the aqueous cleavage of the Sn-O bond of Sn(OH)3-OZn(OH)(H2O)2 (a cluster model of an oxide of In, Ga, Zn or Sn, such as IGZO or ITO) by H3PO4, 3 further explicit waters, etchant at 1 mol/L, a path on which the metal first binds the new group by ωB97M-V/SMD//B3LYP-D4 (remark: this method missed its lab check; includes the metal's uptake of water; the metal may hold too few waters; forms with a further bridge, which can be much lower, were left out) -> ΔEel(INT1, bond intact, new non-aqua ligand on the metal) vs. separated reactants -245.7 kJ mol⁻¹, electronic energy of TS2 (H transfer) relative to the separated reactants -208.6 kJ mol⁻¹, second-intermediate electronic energy (bond not yet cleaved, incoming non-water group coordinated to the metal, zero at infinitely separated reactants) -209.8 kJ mol⁻¹, relative electronic energy of TS3 (Sn-O scission, separated reactants set to zero) -202.5 kJ mol⁻¹